Calculated properties

When the adsorbed product of the step O-Hf(NMe2)3* + H2O → O-Hf(NMe2)2(OH)* + HNMe2 (earlier: Hf(NMe2)4 binds at O-H and loses NMe2 as HNMe2) on (0001) face of hexagonal-phase La2O3 after hydroxylation, with OH at an areal density of 10.0 nm⁻² (adsorbed at a surface density of 0.83 × 10¹⁴ per cm²) is calculated with r2SCAN on r2SCAN+rVV10 geometries (remark: one of several forms of this termination; the surface is metastable, as it has a lower form; the product may have lower forms), the ΔE_vac (adsorbate-covered minus adsorbate-free surface) is 0.78 eV.
We ran r2SCAN on r2SCAN+rVV10 geometries on reacted SiH2(NHtBu)2 (split into C8H21N2Si (on Cu and O) and OH (with O from the slab, with no bond to the surface)) on bare Cu2O (111) substrate (adsorbed at a surface density of 0.81 × 10¹⁴ per cm²) (remark: another termination may be more stable; the surface is metastable, as it has a lower form; includes a rearrangement of the slab; other products may be lower) and found that its ΔE_vac (adsorbate-covered minus adsorbate-free surface) is -1.12 eV.
We ran r2SCAN on r2SCAN+rVV10 geometries on reacted HCHO (inserted into a surface Si-Si bond) on Si(100)-(2×1), with one Cl on each dimer atom (coverage 0.85 per nm²) (remark: other products may be lower) and found that its ΔE_vac (adsorbate-covered minus adsorbate-free surface) is -0.22 eV.
When intact adsorbed H2S on clean monoclinic ZrO2(-111) surface (adsorbed at a surface density of 0.75 × 10¹⁴ per cm²) is calculated with r2SCAN on r2SCAN+rVV10 geometries (remark: at best metastable, as a reacted form is lower), the ΔE_vac (adsorbate-covered minus adsorbate-free surface) is -0.11 eV.
We ran r2SCAN on r2SCAN+rVV10 geometries on intact adsorbed Al(OEt)3 on α-cristobalite SiO2(101) with 4.9 single silanols per nm² (coverage 0.61 per nm²) and found that its ΔE_vac (adsorbate-covered minus adsorbate-free surface) is -0.19 eV.
We ran r2SCAN on r2SCAN+rVV10 geometries on reacted Cl2 (split into Cl (on O) and Cl (on Ga)) on adsorbate-free β-Ga2O3(010) (adsorbed at a surface density of 0.73 × 10¹⁴ per cm²) (remark: the surface is metastable, as it has a lower form; other products may be lower) and found that its ΔE_vac (adsorbate-covered minus adsorbate-free surface) is -0.25 eV.
When intact adsorbed dicobalt hexacarbonyl tert-butylacetylene on adsorbate-free β-Si3N4(0001) (adsorbed at a surface density of 0.67 × 10¹⁴ per cm²) is calculated with r2SCAN on r2SCAN+rVV10 geometries (remark: the surface is metastable, as it has a lower form; partly dissociated, with a bond stretched by over 18%; at best metastable, as a reacted form is lower; a bond of the surface opens), the ΔE_vac (adsorbate-covered minus adsorbate-free surface) is 0.03 eV.
We ran r2SCAN on r2SCAN+rVV10 geometries on intact adsorbed AlMeCl2 on a-HfO2 (6.7 OH/nm²) (adsorbed at a surface density of 0.84 × 10¹⁴ per cm²) (remark: one small patch, and a learned potential made the glass; partly dissociated, with a bond stretched by over 18%) and found that its ΔE_vac (adsorbate-covered minus adsorbate-free surface) is 0.91 eV.
When the adsorbed product of the step O-AlMe(OiPr)* + H2O2 → O-Al(OMe)(OiPr)* + H2O (earlier: AlMe2(OiPr) monomer binds at O-H and loses Me as CH4) on hydroxylated α-Al2O3(0001) surface with 15.3 bridging OH groups per nm² (adsorbed at a surface density of 0.73 × 10¹⁴ per cm²) is calculated with r2SCAN on r2SCAN+rVV10 geometries (remark: the product may have lower forms), the ΔE_vac (adsorbate-covered minus adsorbate-free surface) is 0.66 eV.
We ran r2SCAN on r2SCAN+rVV10 geometries on intact adsorbed NH3 on bare GaAs (110) substrate (adsorbed at a surface density of 0.74 × 10¹⁴ per cm²) and found that its ΔE_vac (adsorbate-covered minus adsorbate-free surface) is -0.52 eV.
We ran r2SCAN on r2SCAN+rVV10 geometries on adsorbed atomic O on hydroxylated anatase TiO2(001), with 4.7 terminal OH per nm² (coverage 0.78 per nm²) (remark: the real surface's full reconstruction is left out; a bond of the surface opens) and found that its ΔE_vac (adsorbate-covered minus adsorbate-free surface) is 0.04 eV.
When adsorbed atomic O on hydroxylated wurtzite ZnO(0001) (5.6 bridging OH/nm²) (adsorbed at a surface density of 0.92 × 10¹⁴ per cm²) is calculated with r2SCAN on r2SCAN+rVV10 geometries (remark: the slab has an unscreened polarization field; a bond of the surface opens), the ΔE_vac (adsorbate-covered minus adsorbate-free surface) is 0.82 eV.
We ran r2SCAN on r2SCAN+rVV10 geometries on the adsorbed product of the step WF6 → WF5* + F* on bare MgO (100) substrate (adsorbed at a surface density of 0.71 × 10¹⁴ per cm²) (remark: the product may have lower forms) and found that its ΔE_vac (adsorbate-covered minus adsorbate-free surface) is 1.55 eV.
We ran r2SCAN on r2SCAN+rVV10 geometries on reacted hexafluoroacetylacetone (enol) (inserted into a surface Ge-Si bond) on Si0.5Ge0.5(100) passivated with OH on the Si end and H on the Ge end of every dimer, switching sides from one dimer to the next in the row (adsorbed at a surface density of 0.82 × 10¹⁴ per cm²) (remark: one random arrangement of the alloy; other products may be lower) and found that its ΔE_vac (adsorbate-covered minus adsorbate-free surface) is 0.83 eV.